## In9Ni13 (#12), crystal structure from r²SCAN, cell edges b, c, a in order of increasing length
r²SCAN+SOC + Boltzmann transport with a constant mean free path results
remark: the same calculation in r2SCAN missed its lab check
apparent Hall density at T = 295 K based on the magnitude of the average R_H: 5.96 ×10²² cm⁻³
Hall mobility at 295 K normalized to a 1 nm mean free path: 0.601 cm2/V·s

## Nb3B4 (#71), r2SCAN-optimized geometry with lattice parameters a < b < c
LAK + Boltzmann transport with a constant mean free path results
remark: the same calculation in r2SCAN missed its lab check
apparent Hall density at T = 295 K based on the magnitude of the average R_H: 4.45 ×10²² cm⁻³
Hall mobility at 295 K normalized to a 1 nm mean free path: 1.32 cm2/V·s

## rock-salt ZrN (#225), r²SCAN geometry
r²SCAN+SOC + Boltzmann transport with a constant mean free path results
remark: the same calculation in r2SCAN missed its lab check
apparent Hall density at T = 295 K based on the magnitude of the average R_H: 5.11 ×10²² cm⁻³
Hall mobility at 295 K normalized to a 1 nm mean free path: 1.81 cm2/V·s

## Nb5Se4 (I4/m), r2SCAN structure
LAK + Boltzmann transport with a constant mean free path results
remark: the same calculation in r2SCAN missed its lab check
apparent Hall density at T = 295 K based on the magnitude of the average R_H: 1.74 ×10²² cm⁻³
Hall mobility at 295 K normalized to a 1 nm mean free path: 1.72 cm2/V·s

## Ga12PdY4 (#229), r²SCAN geometry
r²SCAN + Boltzmann transport with a constant mean free path results
remark: this method missed its lab check; the bands' parts of the mean Hall coefficient nearly cancel, so unequal scattering could change even its sign
apparent Hall density at T = 295 K based on the magnitude of the average R_H: 0.875 ×10²² cm⁻³
Hall mobility at 295 K normalized to a 1 nm mean free path: 2.75 cm2/V·s

## OsScGe (#189), r²SCAN geometry
PBEsol + Boltzmann transport with a constant mean free path results
remark: the same calculation in r2SCAN missed its lab check; may not be converged; so anisotropic that a polycrystal's value can lie far from the mean; numerically unsure, as it hardly conducts in one direction
apparent Hall density at T = 295 K based on the magnitude of the average R_H: 1.63 ×10²² cm⁻³

## yuanjiangite (SnAu), r²SCAN geometry
r²SCAN + Boltzmann transport with a constant mean free path results
remark: this method missed its lab check
apparent Hall density at T = 295 K based on the magnitude of the average R_H: 4.02 ×10²² cm⁻³
Hall mobility at 295 K normalized to a 1 nm mean free path: 1.40 cm2/V·s

## RuHfSi (#189), r²SCAN geometry
HSE06 + Boltzmann transport with a constant mean free path results
remark: the same calculation in r2SCAN missed its lab check; so anisotropic that a polycrystal's value can lie far from the mean
apparent Hall density at T = 295 K based on the magnitude of the average R_H: 1.01 ×10²² cm⁻³
Hall mobility at 295 K normalized to a 1 nm mean free path: 3.87 cm2/V·s

## cubic ReO3, r²SCAN geometry
r²SCAN + Boltzmann transport with a constant mean free path results
remark: this method missed its lab check
apparent Hall density at T = 295 K based on the magnitude of the average R_H: 2.54 ×10²² cm⁻³
Hall mobility at 295 K normalized to a 1 nm mean free path: 1.91 cm2/V·s

## GaZnY (#194), r²SCAN geometry
PBEsol + Boltzmann transport with a constant mean free path results
remark: the same calculation in r2SCAN missed its lab check
apparent Hall density at T = 295 K based on the magnitude of the average R_H: 6.33 ×10²² cm⁻³
Hall mobility at 295 K normalized to a 1 nm mean free path: 0.512 cm2/V·s

## ReYB4 (#55), r2SCAN-relaxed structure, c < a < b
PBEsol + Boltzmann transport with a constant mean free path results
remark: the same calculation in r2SCAN missed its lab check; the mean Hall coefficient's sign depends on the scattering that is assumed
apparent Hall density at T = 295 K based on the magnitude of the average R_H: 2.14 ×10²² cm⁻³
Hall mobility at 295 K normalized to a 1 nm mean free path: 1.19 cm2/V·s

## CuCaP (#194), r²SCAN geometry
r²SCAN + Boltzmann transport with a constant mean free path results
remark: this method missed its lab check; its Fermi surface is small, so slight doping could change this greatly; it has a gap, or nearly one, in some functional, so may be no metal; the bands' parts of the mean Hall coefficient nearly cancel, so unequal scattering could change even its sign; so anisotropic that a polycrystal's value can lie far from the mean
apparent Hall density at T = 295 K based on the magnitude of the average R_H: 0.0535 ×10²² cm⁻³
Hall mobility at 295 K normalized to a 1 nm mean free path: 2.09 cm2/V·s

## Ni4YP2 (#136), r²SCAN geometry
PBEsol + Boltzmann transport with a constant mean free path results
remark: the same calculation in r2SCAN missed its lab check
apparent Hall density at T = 295 K based on the magnitude of the average R_H: 1.98 ×10²² cm⁻³
Hall mobility at 295 K normalized to a 1 nm mean free path: 1.91 cm2/V·s

## Ni16La7 (#121), r²SCAN geometry
LAK + Boltzmann transport with a constant mean free path results
remark: the same calculation in r2SCAN missed its lab check
apparent Hall density at T = 295 K based on the magnitude of the average R_H: 1.32 ×10²² cm⁻³
Hall mobility at 295 K normalized to a 1 nm mean free path: 1.44 cm2/V·s

## TlPd2 (#62), after r2SCAN structural relaxation, unit cell with b < a < c
HSE06 + Boltzmann transport with a constant mean free path results
remark: the same calculation in r2SCAN missed its lab check; so anisotropic that a polycrystal's value can lie far from the mean
apparent Hall density at T = 295 K based on the magnitude of the average R_H: 5.94 ×10²² cm⁻³
Hall mobility at 295 K normalized to a 1 nm mean free path: 0.730 cm2/V·s

## RuHfGe (#189), r²SCAN geometry
PBEsol + Boltzmann transport with a constant mean free path results
remark: the same calculation in r2SCAN missed its lab check; so anisotropic that a polycrystal's value can lie far from the mean
apparent Hall density at T = 295 K based on the magnitude of the average R_H: 0.745 ×10²² cm⁻³

## hexagonal BaZrSe3 (P63/mmc), r2SCAN structure
LAK + Boltzmann transport with a constant mean free path results
remark: the same calculation in r2SCAN missed its lab check; without dispersion, so weakly bound layers or chains may lie too far apart; its Fermi surface is small, so slight doping could change this greatly; it has a gap, or nearly one, in some functional, so may be no metal; the mean Hall coefficient's sign depends on the scattering that is assumed; may not be converged
apparent Hall density at T = 295 K based on the magnitude of the average R_H: 0.00180 ×10²² cm⁻³
Hall mobility at 295 K normalized to a 1 nm mean free path: 11.1 cm2/V·s

## Ni4LuP2 (#136), r²SCAN geometry
LAK + Boltzmann transport with a constant mean free path results
remark: the same calculation in r2SCAN missed its lab check
apparent Hall density at T = 295 K based on the magnitude of the average R_H: 2.41 ×10²² cm⁻³
Hall mobility at 295 K normalized to a 1 nm mean free path: 1.56 cm2/V·s

## Ta4AlC3 (P63/mmc), r2SCAN structure
PBEsol + Boltzmann transport with a constant mean free path results
remark: the same calculation in r2SCAN missed its lab check
apparent Hall density at T = 295 K based on the magnitude of the average R_H: 0.944 ×10²² cm⁻³
Hall mobility at 295 K normalized to a 1 nm mean free path: 3.68 cm2/V·s

## Sr2LiGe3 (#58), r2SCAN-relaxed structure, c < a < b
HSE06 + Boltzmann transport with a constant mean free path results
remark: the same calculation in r2SCAN missed its lab check; so anisotropic that a polycrystal's value can lie far from the mean; numerically unsure, as it hardly conducts in one direction
apparent Hall density at T = 295 K based on the magnitude of the average R_H: 0.427 ×10²² cm⁻³

## Pd2LuSi2 (#139), r²SCAN geometry
PBEsol + Boltzmann transport with a constant mean free path results
remark: the same calculation in r2SCAN missed its lab check
apparent Hall density at T = 295 K based on the magnitude of the average R_H: 9.17 ×10²² cm⁻³
Hall mobility at 295 K normalized to a 1 nm mean free path: 0.623 cm2/V·s

## B2 AuMg (#221), r²SCAN geometry
LAK + Boltzmann transport with a constant mean free path results
remark: the same calculation in r2SCAN missed its lab check
apparent Hall density at T = 295 K based on the magnitude of the average R_H: 16.1 ×10²² cm⁻³
Hall mobility at 295 K normalized to a 1 nm mean free path: 0.441 cm2/V·s

## Lu3Ge4 (#63), r2SCAN-optimized geometry with lattice parameters a < b < c
PBEsol + Boltzmann transport with a constant mean free path results
remark: the same calculation in r2SCAN missed its lab check
apparent Hall density at T = 295 K based on the magnitude of the average R_H: 1.18 ×10²² cm⁻³
Hall mobility at 295 K normalized to a 1 nm mean free path: 2.04 cm2/V·s

## post-perovskite IrNaO3, geometry optimized at the r²SCAN level, axis convention a < c < b
HSE06 + Boltzmann transport with a constant mean free path results
remark: the same calculation in r2SCAN missed its lab check; so anisotropic that a polycrystal's value can lie far from the mean; numerically unsure, as it hardly conducts in one direction
apparent Hall density at T = 295 K based on the magnitude of the average R_H: 1.64 ×10²² cm⁻³

## InNi2Y2 (#127), r²SCAN geometry
LAK + Boltzmann transport with a constant mean free path results
remark: the same calculation in r2SCAN missed its lab check
apparent Hall density at T = 295 K based on the magnitude of the average R_H: 12.7 ×10²² cm⁻³
Hall mobility at 295 K normalized to a 1 nm mean free path: 0.314 cm2/V·s

## ZrTe (P-6m2), r2SCAN structure
LAK + Boltzmann transport with a constant mean free path results
remark: the same calculation in r2SCAN missed its lab check; its Fermi surface is small, so slight doping could change this greatly
apparent Hall density at T = 295 K based on the magnitude of the average R_H: 0.0611 ×10²² cm⁻³
Hall mobility at 295 K normalized to a 1 nm mean free path: 6.48 cm2/V·s

## CaBe2Ge2-type Pd2SrSb2, r²SCAN geometry
r²SCAN+SOC + Boltzmann transport with a constant mean free path results
remark: the same calculation in r2SCAN missed its lab check; so anisotropic that a polycrystal's value can lie far from the mean
apparent Hall density at T = 295 K based on the magnitude of the average R_H: 12.7 ×10²² cm⁻³
Hall mobility at 295 K normalized to a 1 nm mean free path: 0.249 cm2/V·s

## Mg3Sn (P63/mmc), r2SCAN structure
HSE06 + Boltzmann transport with a constant mean free path results
remark: the same calculation in r2SCAN missed its lab check
apparent Hall density at T = 295 K based on the magnitude of the average R_H: 3.23 ×10²² cm⁻³
Hall mobility at 295 K normalized to a 1 nm mean free path: 1.70 cm2/V·s

## YNiAl (P-62m), r2SCAN structure
r²SCAN + Boltzmann transport with a constant mean free path results
remark: this method missed its lab check; the bands' parts of the mean Hall coefficient nearly cancel, so unequal scattering could change even its sign; so anisotropic that a polycrystal's value can lie far from the mean
apparent Hall density at T = 295 K based on the magnitude of the average R_H: 13.8 ×10²² cm⁻³
Hall mobility at 295 K normalized to a 1 nm mean free path: 0.364 cm2/V·s

## YZnSn (P63/mmc), r2SCAN structure
LAK + Boltzmann transport with a constant mean free path results
remark: the same calculation in r2SCAN missed its lab check
apparent Hall density at T = 295 K based on the magnitude of the average R_H: 0.431 ×10²² cm⁻³
Hall mobility at 295 K normalized to a 1 nm mean free path: 2.83 cm2/V·s

## C15 Be2Nb, r²SCAN geometry
HSE06 + Boltzmann transport with a constant mean free path results
remark: the same calculation in r2SCAN missed its lab check
apparent Hall density at T = 295 K based on the magnitude of the average R_H: 2.63 ×10²² cm⁻³
Hall mobility at 295 K normalized to a 1 nm mean free path: 1.21 cm2/V·s

## Mg3Ni2Ga (Fd-3m), r2SCAN structure
r²SCAN + Boltzmann transport with a constant mean free path results
remark: this method missed its lab check; the bands' parts of the mean Hall coefficient nearly cancel, so unequal scattering could change even its sign
apparent Hall density at T = 295 K based on the magnitude of the average R_H: 7.27 ×10²² cm⁻³
Hall mobility at 295 K normalized to a 1 nm mean free path: 0.573 cm2/V·s